h-BN, H_{i}–Mg_{B} pair, at the measured lattice, charge -1, spin 1/2, about Cs symmetry, nucleus: B with 3 N at 1.48 to 1.51 Å, with the most spin | hybrid DFT (HSE06) (remark: this charge is never the stable one; in a test radical the isotropic part was over 25% off the all-electron value) | isotropic ¹¹B hyperfine coupling constant 77.8 MHz | dipolar hyperfine coupling T of ¹¹B (A∥ = a_iso + 2T) 26.2 MHz